DFT results

harmonic transition-state theory on rev-vdW-DF2 predicts that the reaction SiH₂CH₃* → SiHCH₃* + H* on Ru/Si-terminated CsCl-type RuSi(110) (remark: this method missed its lab check on barriers) has a log10 of the forward rate constant in s⁻¹ at 200 °C of 8.3, a log10 of the forward rate constant in s⁻¹ at 300 °C of 9.2, a log10 of the forward rate constant in s⁻¹ at 400 °C of 9.9 and a log10(k_rev/s⁻¹) at 300 °C, per site at unit coverages of 10.3.